Simulation summary

## InSnSb (P3m1, No. 156)
DFT-PBEsol results
softest optical mode frequency at q = 0 (negative if unstable): 85.06 cm-1

## BePb2Sn3Te6 (C2/m, No. 12)
PET-OMat-S (machine-learned potential) results
softest optical mode frequency at q = 0 (negative if unstable): -242.0 cm-1

## SnHfSi2O8 (Cmmm, No. 65)
DFT (r2SCAN) results
softest optical mode frequency at q = 0 (negative if unstable): 91.43 cm-1
average κL at 300 K: 14.54 W/m-K
average κL at 300 K (isotopically pure): 14.75 W/m-K

## AgAlO2 (P63/mmc, No. 194), biaxial ε∥ = +1.5%, (11-20) plane
DFT (r2SCAN) results
softest optical mode frequency at q = 0 (negative if unstable): 55.05 cm-1
mean electronic dielectric constant ε∞: 5.350
orientationally averaged refractive index in the long-wavelength limit: 2.313

## Rb2CaF4 (I4/mmm, No. 139)
DFT-PBEsol results
softest optical mode frequency at q = 0 (negative if unstable): 46.23 cm-1
mean electronic dielectric constant ε∞: 2.132
orientationally averaged refractive index in the long-wavelength limit: 1.460
ne − no: 0.008

## BeCdSi2As4 (I-4, No. 82)
hybrid DFT (HSE06) results
softest optical mode frequency at q = 0 (negative if unstable): 79.35 cm-1

## CaSnSeO6 (P312, No. 149)
r2SCAN+D3(BJ) results
softest optical mode frequency at q = 0 (negative if unstable): 128.3 cm-1
mean electronic dielectric constant ε∞: 3.446
orientationally averaged refractive index in the long-wavelength limit: 1.856
ne − no: -0.180

## ScZrSi2Sb2 (P4mm, No. 99)
PET-MAD-S 1.6 (machine-learned potential) results
softest optical mode frequency at q = 0 (negative if unstable): 92.93 cm-1